Computed values

The reaction MoCl5 → MoCl4* + Cl* at a full inhibitor layer of CF3COOH (bound by CF3COOH → C2O2F3* + ½ H2; 5.6 per nm²), less one molecule per cell, on clean (100)-oriented TiN surface (1.78 nm² surface unit cell, gas-phase pressure of 10 Pa) was studied in transition-state theory on r2SCAN+rVV10 (remark: not checked against measurements; with estimated vibrations), where its base-10 logarithm of the reverse rate coefficient in s⁻¹ at 400 °C equals 12.5 and its base-10 logarithm of the per-site forward rate in s⁻¹ at 400 °C, assuming no reverse reaction equals 4.1. The reaction O-H* + Hf(NO3)4 → O-Hf(NO3)3* + HNO3 on hydroxylated monoclinic ZrO2(-111) with 4.5 bridging OH nm⁻² (1.33 nm² surface unit cell, gas-phase pressure of 10 Pa) was studied in transition-state theory on rev-vdW-DF2//r2SCAN+rVV10 (remark: this method missed its lab check on sticking probabilities; a higher saddle may lie on the way; a lower path may exist; the saddle may be that of another motion), where its base-10 logarithm of the reverse rate coefficient in s⁻¹ at 250 °C equals 12.0 and its log10 of the reaction probability per surface collision at 250 °C equals 0.0. Within transition-state theory on optB88-vdW//r2SCAN+rVV10, the reaction MoCl5 → MoCl4* + Cl* at a full inhibitor layer of acetic acid (bound by AcOH → C2H3O* + O* + ½ H2; 3.9 per nm²) on bare molybdenum(110) (1.54 nm² surface unit cell, gas-phase pressure of 10 Pa) (remark: not checked against measurements; from a constrained structure, not a true saddle; with estimated vibrations) is found to have a base-10 logarithm of the reverse rate coefficient in s⁻¹ at 400 °C of 7.5 and a log10 of the reaction probability per surface collision at 400 °C of 0.0. The reaction C7H5O2* + H* → PhCOOH at a full inhibitor layer of benzoic acid (bound by PhCOOH + NH2* → C7H5O2* + NH3; 4.3 per nm²) on amorphous Si3N4 film surface with NH2 and NH site densities of 4.3 and 4.3 nm⁻², respectively (surface cell area 1.16 nm²) was studied in transition-state theory on rev-vdW-DF2//r2SCAN+rVV10 (remark: r2SCAN+rVV10 missed its lab check on layers' densities and losses; its edge-sharing tetrahedra may be unusually reactive; one patch of a glass that a learned potential made; other bonds change too; the saddle may be that of another motion; the slab has a lower form), where its base-10 logarithm of the reverse rate coefficient in s⁻¹ at 250 °C equals 12.1. The reaction Hf(NMe2)4 → C8H23HfN4* + H* (by C-H scission; Hf(NMe2)4 = tetrakis(dimethylamido)hafnium) at a full inhibitor layer of butanoic acid (bound by nPrCOOH → C4H7O* + O* + ½ H2; 4.0 per nm²) on bare tungsten(110) (1.48 nm² surface unit cell, gas-phase pressure of 10 Pa) was studied in transition-state theory on r2SCAN+rVV10 (remark: not checked against measurements; a product has no bond to the surface, and might desorb; an unconfirmed saddle; with estimated vibrations), where its base-10 logarithm of the reverse rate coefficient in s⁻¹ at 250 °C equals 11.2. The reaction [C2H5O]* + HfCl4 → Cl* + [C2H5O]HfCl3 at a full inhibitor layer of ethanol (bound by EtOH → C2H5O* + ½ H2; 5.4 per nm²), less one molecule per cell, on bare Co(0001) (1.47 nm² cell, gas at 10 Pa) was studied in transition-state theory on optB88-vdW//r2SCAN+rVV10 (remark: not checked against measurements; from a constrained structure, not a true saddle; other bonds change too; the reference layer relaxed to a lower form; the top may be a constrained point on the way into the layer; with estimated vibrations), where its base-10 logarithm of the reverse rate coefficient in s⁻¹ at 250 °C equals -3.1. Within transition-state theory on rev-vdW-DF2//r2SCAN+rVV10, the reaction HfCp(NMe2)3 → C11H22HfN3* + H* (by C-H scission; HfCp(NMe2)3 = (cyclopentadienyl)tris(dimethylamido)hafnium) at a full inhibitor layer of benzaldehyde (bound by benzaldehyde → C7H5O* + ½ H2; 2.5 per nm²) on bare ruthenium(0001) (1.57 nm² surface unit cell, gas-phase pressure of 10 Pa) (remark: not checked against measurements; a product has no bond to the surface, and might desorb; with estimated vibrations) is found to have a base-10 logarithm of the reverse rate coefficient in s⁻¹ at 250 °C of 8.7. The reaction O-H* + MoCl5 → O-MoCl4* + HCl at a full inhibitor layer of acetic acid (bound by AcOH + OH* → C2H3O2* + H2O; 6.7 per nm²), less one molecule per cell, on amorphous HfO2 with 6.7 OH/nm² (1.19 nm² surface unit cell, gas-phase pressure of 10 Pa) was studied in transition-state theory on optB88-vdW//r2SCAN+rVV10 (remark: not checked against measurements; a surface atom is drawn up, over an unknown barrier; from a constrained structure, not a true saddle; one patch of a glass that a learned potential made; other bonds change too; with estimated vibrations), where its base-10 logarithm of the reverse rate coefficient in s⁻¹ at 400 °C equals -10.0. The reaction MoF6 → MoF5* + F* on wurtzite CoO(0001) with 5.7 bridging OH per nm² (a model of cobalt's native oxide) (1.40 nm² cell, gas at 10 Pa) was studied in transition-state theory on r2SCAN+rVV10 (remark: this method missed its lab check on sticking probabilities; a higher saddle may lie on the way; a lower path may exist; a structure isn't fully relaxed; other bonds change too; the saddle may be that of another motion), where its base-10 logarithm of the reverse rate coefficient in s⁻¹ at 250 °C equals 3.5. The reaction Hf(NMe2)4 → C8H23HfN4* + H* (by C-H scission; Hf(NMe2)4 = tetrakis(dimethylamido)hafnium) at a full inhibitor layer of butyl(dimethylamino)dimethylsilane (bound by SiMe2(nBu)(NMe2) → SiC8H20N* + ½ H2; 1.3 per nm²), less one molecule per cell, on bare copper(111) (1.48 nm² surface unit cell, gas-phase pressure of 10 Pa) was studied in transition-state theory on optB88-vdW//r2SCAN+rVV10 (remark: not checked against measurements; no path to this product was searched; with estimated vibrations), where its base-10 logarithm of the reverse rate coefficient in s⁻¹ at 250 °C equals 10.4. Within transition-state theory on r2SCAN+rVV10, the reaction Mo(C6H6)* + H2 → Mo(H2)* + C6H6 (with the co-reactant's H-H bond parted) on amorphous Al2O3 surface model with OH at 7.2 nm⁻² and a bound Mo(C6H6) species produced from Mo(C6H6)2 with loss of C6H6 (1.11 nm² surface unit cell, gas-phase pressure of 10 Pa) (remark: not checked against measurements; a higher saddle may lie on the way; a lower path may exist; a spin crossing wasn't calculated; an upper limit; its electronic state is in doubt; one patch of a glass that a learned potential made; the adsorbed product is no minimum; the precursor's own reaction is doubtful; the products lie above the transition state; the slab has a lower form) is found to have a base-10 logarithm of the reverse rate coefficient in s⁻¹ at 250 °C of 11.1. Within transition-state theory on HSE06-D3(BJ)//r2SCAN+rVV10, the reaction [C2H5O]* + HfCl4 → Cl* + [C2H5O]HfCl3 at a full inhibitor layer of ethanol (bound by EtOH + OH* → C2H5O* + H2O; 4.7 per nm²) on amorphous Ta2O5 with 4.7 OH/nm² (1.27 nm² surface unit cell, gas-phase pressure of 10 Pa) (remark: not checked against measurements; from a constrained structure, not a true saddle; in the adsorbed product the ligand only bridges to the surface; one patch of a glass that a learned potential made; the products lie above the transition state; the slab has a lower form; the top may be a constrained point on the way into the layer; with estimated vibrations) is found to have a base-10 logarithm of the reverse rate coefficient in s⁻¹ at 250 °C of 3.8. Within transition-state theory on optB88-vdW//r2SCAN+rVV10, the reaction O-H* + MoOCl4 → O-MoOCl3* + HCl at a full inhibitor layer of bis(dimethylamino)dimethylsilane (bound by SiMe2(NMe2)2 + H* → SiC4H12N* + C2H7N; 2.1 per nm²) on amorphous SiO2 with 4.1 OH/nm² (1.45 nm² surface unit cell, gas-phase pressure of 10 Pa) (remark: not checked against measurements; one patch of a glass that a learned potential made; the slab has a lower form; with estimated vibrations) is found to have a base-10 logarithm of the reverse rate coefficient in s⁻¹ at 400 °C of 10.7 and a log10 of the reaction probability per surface collision at 400 °C of -7.3.